When a substitutional Ag impurity at the Ga site in ZnGaInO4 (P2/m, #10) (ordered cations, spin moment of 0 μB in the 0 charge state and 1 μB in the -1 charge state) is calculated with DD-r²SCAN + one-dimensional multiphonon theory with HSE06 coupling (remark: such values missed their lab check badly, and real capture can be far faster), the electron capture cross-section σ_n at 300 K via direct multiphonon emission, defect charge q = 0 before capture is 2.1e-18 cm².

When the reaction [C4H9N]H* + HfCl4 → [C4H9N]HfCl3* + HCl at a full inhibitor layer of butylamine (bound by BuNH2 → C4H10N* + ½ H2; 2.5 per nm²) on bare (0001) face of ruthenium (cell footprint 1.57 nm²) is calculated with r²SCAN+rVV10 (remark: not checked against measurements; from a constrained structure, not a true saddle; the products lie above the transition state), the transition-state level, with the zero of energy at the separated reactants is 0.67 eV.

We ran rev-vdW-DF2 on Al in place of one Rh atom 4.3 Å below the Al/Rh-terminated RhAl(110) surface (remark: this method missed its lab check on pure metals; run without spin, though it may be magnetic) and found that its E_sub (Al replacing Rh, solid Al and Rh as references) is 2.64 eV.

When the gas-phase dissociative ionization e⁻ + MoO2(OMe)2 → MoO(OMe)2⁺ + O + 2 e⁻ is calculated with CCSD(T)//ωB97X-D3(BJ) (remark: not checked against measurements; some of this molecule's thresholds have a large triples correction), the thermodynamic energy threshold E_thr at 0 K is 13.79 eV.

When the B-decorated Σ19 (116)/[1-10] STGB in BCC Mo (interstitial solute, 3.27×10¹⁴ atoms/cm²) is calculated with PBEsol + Landauer transport (remark: the same calculation in r2SCAN missed its lab check on pure metals' clean boundaries; may not be converged), the solute-induced increase in specific grain boundary resistance is 0.028 fΩ m², the area-specific resistance is 0.848 fΩ m², the electron reflection coefficient R (mean) is 51.9 % and the Landauer G/A is 0.6125 ×10¹⁵ S/m².

We ran harmonic transition-state theory on rev-vdW-DF2 on the MoCl4 + SiI3 → MoCl3 + SiClI3 reaction with all species adsorbed on the Si-terminated (112) surface of the tetragonal phase of MoSi2 (remark: this method missed its lab check on barriers; an adsorbate has partly split; the surface itself rearranges; further bonds break past the saddle) and found that its log10 of the site-normalized backward rate constant in s⁻¹ at unit coverages, 300 °C is -6.8.

When the appearance of O⁺ from gaseous PtO3 under electron impact (co-products: PtO2 + 2 e⁻) is calculated with PBE0-D3(BJ)//ωB97X-D3(BJ) (remark: not checked against measurements), the thermodynamic energy threshold E_thr at 0 K is 16.49 eV.

When the N–N complex (N_O–N_O) in anatase TiO2 (I4_1/amd, #141) (most stable geometry for each charge state) is calculated with DD-r²SCAN (remark: not checked against measurements), the lowest eigenvalue of the elastic dipole tensor in charge state +2, with the Fermi level at the VBM (positive for lattice expansion) is 7.6 eV, the elastic dipole tensor, middle principal component, q = +2, E_F at VBM, positive if the defect expands the lattice is 15.3 eV and the maximum eigenvalue of the elastic dipole tensor P_ij for q = +2 and E_F = E_VBM (positive = expansive) is 22.3 eV.

We ran r²SCAN on HSE06 geometries on As on Zr's site in monoclinic ZrO2 (P21/c) (charge -2, spin 1/2, about C1 symmetry, nucleus: O with 3 Zr at 2.06 to 2.16 Å, 2.97 Å from the atom with the most spin) (remark: this charge is never the stable one; in a test radical the isotropic part was over 25% off the all-electron value) and found that its a_iso(¹⁷O) is -13.2 MHz and its ¹⁷O anisotropic hfi parameter (A∥ − a)/2 is -1.79 MHz.

We ran B2GP-PLYP-D3(BJ)//ωB97X-D3(BJ) on the gas-phase dissociative ionization e⁻ + GeCl3(acac) → GeCl2(acac)⁺ + Cl + 2 e⁻ (acac: acetylacetonato) (remark: not checked against measurements) and found that its thermodynamic energy threshold E_thr at 0 K is 9.31 eV.

When gaseous AsHI⁺ (cation of: hydridoiodoarsenic) is calculated with ωB97M-V//ωB97X-D3(BJ), the ground-state spin multiplicity (2S + 1) is 1.

When an O vacancy with added 2 H near the interface of amorphous SiO2 on amorphous InGaZnO4 (model 2) (1.2 Å into the amorphous InGaZnO4 from interface 1) is calculated with HSE06 (remark: one site in one model; the passivant doesn't stay bonded at the defect; the defect moves or rebonds away from this site), the net magnetic moment (spin only) in charge state +4 is 0.00 μ_B.